Q: What does r²SCAN+D4 give for monoclinic C4S6 (space group P2_1/c, #14) (at a pressure of 1.5 GPa)?
A: The computed Eg^dir is 1.544 eV.